{"compound": "vanadium carbide (VC)", "space_group": "Fm-3m, no. 225", "system": "under uniaxial tension along [111], all other stress components relaxed", "method": "DFT (r2SCAN)", "remark": "run without spin, though a magnetic state lies lower at the highest stress; past the first instability in r2SCAN", "transverse strain (perpendicular to the load and to [1-10], at 10% tensile strain) [%]": -1.9, "transverse strain (perpendicular to the load and to [1-10], at 12.5% tensile strain) [%]": -2.3, "transverse strain (perpendicular to the load and to [1-10], at 15% tensile strain) [%]": -2.7, "transverse strain (perpendicular to the load and to [1-10], at 17.5% tensile strain) [%]": -3.2, "transverse strain (perpendicular to the load and to [1-10], at 20% tensile strain) [%]": -3.7, "transverse strain (perpendicular to the load and to [1-10], at 22.5% tensile strain) [%]": -4.3}